When Cu12Sn3Sb (space group Pmm2) (+0.75% biaxial strain in the (001) plane) is calculated with PBE, the density of states within about 0.4 eV of the Fermi energy is 0.255 states/eV per atom and the average in-plane normal stress (+ tensile, − compressive) is 1.063 GPa. When Ce3Tl (space group Pm-3m, no. 221) (+3% equibiaxial strain in (001)) is calculated with r2SCAN (remark: doubtful), the E_strained − E_unstrained is 8.845 meV per atom and the average in-plane normal stress (+ tensile, − compressive) is 2.048 GPa. When WNbCN (space group R3m, no. 160) is calculated with MACE-MPA-0 (machine-learned potential), the atomic volume is 10.8 Å³ per atom. When sulvanite-type Cu3TaSe4 (space group P-43m, no. 215) is calculated with r2SCAN+D3(BJ), the min. optical phonon freq. at Γ (imag. as negative) is 73.95 cm^-1, the orientationally averaged electronic relative permittivity ε_r,∞ is 6.831, the orientationally averaged refractive index in the long-wavelength limit is 2.614 and the n_e − n_o is 0.000. We ran MACE-MPA-0 (machine-learned potential) on Li8SrCdB4O12 (space group P2/m, no. 10) (remark: without LO-TO splitting) and found that its highest Γ-point phonon frequency is 1307 cm^-1. When MgSnO2 (space group P2_1/m, no. 11) is calculated with PBEsol, the avg. NN distance at the Mg site (4 neighbors) is 2.006 Å. When GaAlNP (space group R3m, no. 160) is calculated with PET-OMAD-S (machine-learned potential), the atomic volume is 15.4 Å³ per atom. We ran SevenNet-0 (machine-learned potential) on Au3Bi3In2Sn (space group P3m1, no. 156) and found that its bulk modulus is 53 GPa. We ran PBE on tetragonal perovskite RbTaO3 and found that its modulus of rigidity (Hill average) is 65.26 GPa, its E_VRH is 156.5 GPa, its E − E(Amm2) is -0.60 meV per atom, its Poisson's ratio from the Hill-averaged bulk and shear moduli is 0.199 and its polycrystalline longitudinal elastic wave velocity v_l is 4.799 km s⁻¹. We ran r2SCAN on ordered Sn0.4375Ge0.1875Si0.375 (space group Pm, no. 6) (-1.5% equibiaxial strain in (010)) and found that its unit cell dimension a is 7.224 Å, its length of lattice vector b is 4.229 Å, its lattice parameter c is 13.74 Å, its ρ is 4.817 g cm⁻³, its mean nearest-neighbour distance is 2.512 Å and its minimum first-shell coordination distance d_min of Ge is 2.452 Å. We ran r2SCAN+D3(BJ) on α-LiAlO2 (P = 12 GPa) and found that its direction-averaged hole mass m_h (harmonic mean) is 1.627 m_e. When HfSnSi2O8 (space group Pm, no. 6) (+3% equibiaxial strain in (001)) is calculated with r2SCAN, the calculated band gap E_g is 2.97 eV. When Ga4As3P (space group P-43m) is calculated with PBEsol, the modulus of rigidity (Hill average) is 45.48 GPa, the E_VRH is 112.8 GPa, the c11 is 115.0 GPa, the c12 is 51.19 GPa and the c44 is 57.67 GPa. When a 2D slab of WPBr is calculated with PBEsol (remark: doubtful), the EA is 5.66 eV. We ran PBEsol on V3Sb2 (space group R-3m, no. 166) (-1% equibiaxial strain in (0001)) and found that its density of states within about 0.2 eV of the Fermi energy is 0.822 states/eV per atom. When wurtzite BN is calculated with MACE-MPA-0 (machine-learned potential), the bulk modulus is 401 GPa. When it is measured, the bulk modulus is 400 GPa (wurtzite, 300 K).